{"compound": "MoO2Cl2 adsorbed on GaN(10-10), with one F on each top Ga and one H on each top N", "system": "coverage 1.01 per nm², intact", "method": "ωB97M-V//r²SCAN+rVV10", "remark": "not checked against measurements; at best metastable, as a reacted form is lower in r2SCAN+rVV10", "electronic adsorption energy ΔE_ads, exothermic negative [eV]": -1.20}
{"compound": "a-InGaZnO₄ model prepared by cooling at 3 K/ps", "system": "Zn atom (bonded to 4 O; 2.89 Å from the defect) at an O vacancy (charge +2; the missing O was bonded to 1 In and 1 Ga; nearest metals In at 2.3 Å, Zn at 2.9 Å, Ga at 3.1 Å, In at 3.2 Å and In at 3.3 Å)", "method": "HSE06 on r²SCAN geometries", "remark": "such values missed their lab check; a learned potential made the glass; includes a lasting rearrangement of the glass", "⁶⁷Zn quadrupolar coupling constant C_Q [MHz]": -17.9}
{"compound": "adsorbate-free Ru(0001)", "system": "band of the Ti-Cl stretch of Cl bonded to Ti (mixed with the symmetric Ru-Ti stretch of Ti bonded to Cl and three Ru; one mode per cell) at the reacting site after the step TiCl2* → TiCl* + Cl* (earlier: TiCl4 dissociates at its bond to Cl, then the fragment gives Cl to the face), cell area 1.0 nm²", "method": "PBEsol", "remark": "the product may have lower forms", "mean internuclear distance r of the bonds taking part in the stretch [angstrom]": 2.230}
{"compound": "oxygen vacancy (V_O) close to the interface between amorphous La₂O₃ and amorphous HfO₂", "system": "at a depth of 1.3 Å in amorphous HfO₂ from interface 1, with 3 Hf and 1 La nearest neighbors, E_F = E_VBM of a-La₂O₃, relative to molecular O₂", "method": "HSE06", "remark": "one site in one model; not converged with the cell's size; not checked against measurements", "E_form(q = -2) [eV]": 14.76}